Simulation summary

a-C:H with 36 at.% H (modeled as C96H54), reaction C=C + NH3 → C(NH2)-CH of one molecule with one C=C bond, at one 1.35 Å bond picked for a low transition state and for a low product, with the attacked C bonded to 1 H and 2 C, and the double bond's other C to 1 H and 2 C at angles of 118° and 126° to the bond, at the transition state by r²SCAN+rVV10 (remark: the glass is a bond-switching model) => Bader charge on the attacked C atom 0.26 e, Bader charge of the double bond's other C -0.29 e, Bader charge of the nitrogen from the molecule -1.16 e, Bader charge q(H) of the transferred atom 0.43 e